DFT results

Calculations on the band of the bend of OH bonded to Si (the higher in wavenumber of 2 such; 3 modes per cell) at the reacting site after the step O-H* + HfCl4 → O-HfCl3* + HCl on α-quartz SiO2(0001) with 9.7 geminal silanols per nm² (1.4 nm² cell) with rev-vdW-DF2 (remark: such values missed their lab check in r2SCAN+rVV10; the product may have lower forms) yield an ω_harm (intensity-weighted mean) of 1047 cm-1.